As<sub>Cd</sub> in Cd<sub>8</sub>Te<sub>7</sub>Se (space group No. 216) was studied in the study of a defect in HSE06 (with r2SCAN+rVV10's lattice and size correction), where its donor ionisation energy E<sub>C</sub> − E<sub>D</sub> calculated with HSE06 equals 0.03 eV and its HSE06 trap depth of the deepest defect level, relative to the nearest band edge equals 0.03 eV.
Within a hydrogen-like model (on r2SCAN's band mass), Y on Mg's site in MgZnO2 (space group P3m1) (remark: a hydrogen-like estimate) is found to have a donor ionisation energy E<sub>C</sub> − E<sub>D</sub> calculated with HSE06 of 0.08 eV and a HSE06 trap depth of the deepest defect level, relative to the nearest band edge of 0.08 eV.
Interstitial S in YSb3Se6 (space group P21/m) was studied in the study of a defect in HSE06 (with r2SCAN+rVV10's lattice and size correction), where its donor ionisation energy E<sub>C</sub> − E<sub>D</sub> calculated with HSE06 equals 0.88 eV, its HSE06 defect acceptor level above the VBM equals 0.43 eV and its HSE06 trap depth of the deepest defect level, relative to the nearest band edge equals 0.43 eV.
Fe<sub>Be</sub> in BeZnSi<sub>2</sub>P<sub>4</sub> (space group No. 82) was studied in the study of a defect in HSE06 (with r2SCAN's lattice and size correction), where its donor ionisation energy E<sub>C</sub> − E<sub>D</sub> calculated with HSE06 equals 1.84 eV, its HSE06 defect acceptor level above the VBM equals 1.75 eV and its HSE06 trap depth of the deepest defect level, relative to the nearest band edge equals 0.21 eV.